DFT results

P4O4S6 [P-421c] / r2SCAN+D4 / computed minimum vertical gap between the valence and conduction bands: 3.60 eV
Cu5Fe3Cr2S10 [P1] / DFT-r2SCAN / computed minimum vertical gap between the valence and conduction bands: 0.54 eV
Li2CuAsO4 [Pmn21] / DFT-PBEsol / computed minimum vertical gap between the valence and conduction bands: 0.93 eV
LiAs3Se5 [P-1] / DFT-HSE06 / computed minimum vertical gap between the valence and conduction bands: 0.71 eV
CsRb3Cl4 [Im-3m] / PBE0 / computed minimum vertical gap between the valence and conduction bands: 6.90 eV / density: 3.38 g/cm^3
TaRhSn [F-43m] / DFT-HSE06 / computed minimum vertical gap between the valence and conduction bands: 2.09 eV / density: 11.58 g/cm^3
BaSiB2O6 [P212121] / DFT-r2SCAN / computed minimum vertical gap between the valence and conduction bands: 5.67 eV
MgAlCrO4 [P-4m2] / r2SCANh / computed minimum vertical gap between the valence and conduction bands: 4.85 eV / density: 4.04 g/cm^3
Cs2TaI7 [Fm-3m] / DFT-HSE06 / computed minimum vertical gap between the valence and conduction bands: 0.75 eV
lithium nitridoborate (Li3BN2) [C2/m] / r2SCAN+rVV10 / computed minimum vertical gap between the valence and conduction bands: 3.64 eV
AgScSe2 [R-3m] / DFT-HSE06 / computed minimum vertical gap between the valence and conduction bands: 2.52 eV
Cm6WO12 [R-3] / DFT-r2SCAN / computed minimum vertical gap between the valence and conduction bands: 2.13 eV
Rh2TeBr4Cl [P-1] / DFT-HSE06 / computed minimum vertical gap between the valence and conduction bands: 1.71 eV
CrSbF8 [C2221] / r2SCAN+U / computed minimum vertical gap between the valence and conduction bands: 3.56 eV
α-lithium gallium oxide [R-3m] / DFT-PBE / computed minimum vertical gap between the valence and conduction bands: 3.97 eV [lab value: LiGaO2 (orthorhombic, Pna21): band gap = 5.6 eV]
KLiGeF6 [P63mc] / HSEsol / computed minimum vertical gap between the valence and conduction bands: 8.88 eV / density: 3.15 g/cm^3 / ΔE vs. competing phases: 37 meV atom⁻¹
AuBrF [Ibam] / DFT-r2SCAN / computed minimum vertical gap between the valence and conduction bands: 1.56 eV
K3AgTe2 [R-3c] / DFT-HSE06 / computed minimum vertical gap between the valence and conduction bands: 3.06 eV
BaMg(CO3)2 [R-3c] / DFT-r2SCAN / computed minimum vertical gap between the valence and conduction bands: 4.98 eV
Cs3TaS4 [I-43m] / DFT-HSE06 / computed minimum vertical gap between the valence and conduction bands: 3.67 eV
NiAl2S4 [P-3m1] / DFT-HSE06 / computed minimum vertical gap between the valence and conduction bands: 2.58 eV
RhSbTe [Pca21] / DFT-HSE06 / computed minimum vertical gap between the valence and conduction bands: 0.90 eV
LaTiSbO6 [P312] / DFT-HSE06 / computed minimum vertical gap between the valence and conduction bands: 4.88 eV / density: 5.51 g/cm^3 / ΔE vs. competing phases: -13 meV atom⁻¹
GeNBr [Pca21] / DFT-HSE06 / computed minimum vertical gap between the valence and conduction bands: 3.96 eV
ordered Hf0.5Ti0.5O2 [P2/c] / r2SCANh / computed minimum vertical gap between the valence and conduction bands: 4.67 eV / density: 7.32 g/cm^3 / ΔE vs. competing phases: 19 meV atom⁻¹ [lab value: Hf0.5Ti0.5O2 (Pbcn): density = 7.21 g/cm³]
SrTeO2F4 [P21/m] / DFT-HSE06 / computed minimum vertical gap between the valence and conduction bands: 4.95 eV
Si5O7Cl6 [C2] / DFT-r2SCAN / computed minimum vertical gap between the valence and conduction bands: 6.48 eV
Ba2AcBiO6 [Fm-3m] / DFT-HSE06 / computed minimum vertical gap between the valence and conduction bands: 4.06 eV
CsLaSnSe4 [P21] / DFT-HSE06 / computed minimum vertical gap between the valence and conduction bands: 2.69 eV
neighborite (sodium magnesium fluoride) / DFT-HSE06 / computed minimum vertical gap between the valence and conduction bands: 9.56 eV
Ba4Zr3TiO12 [Im-3m] / DFT-HSE06 / computed minimum vertical gap between the valence and conduction bands: 4.23 eV / density: 6.22 g/cm^3 / ΔE vs. competing phases: 10 meV atom⁻¹
BiIrSe [P213] / DFT-HSE06 / computed minimum vertical gap between the valence and conduction bands: 1.61 eV